Simulation summary

We ran PBEsol on Mo2 Nb1 Si6 (C222) ((001)-plane biaxial strain: +2%) (remark: without LO-TO splitting) and found that its highest zone-center phonon is 422 cm-1. When Ag2 Au1 In1 (P4/mmm) is calculated with PBEsol (remark: without LO-TO splitting), the highest zone-center phonon is 154 cm-1. When Cr2InB2 (Cmmm) (+3% uniaxial strain along [010]) is calculated with r²SCAN (remark: without LO-TO splitting), the highest zone-center phonon is 906 cm-1. When B11 TiAg (P4/nmm) is calculated with HISS (remark: without LO-TO splitting), the highest zone-center phonon is 328 cm-1.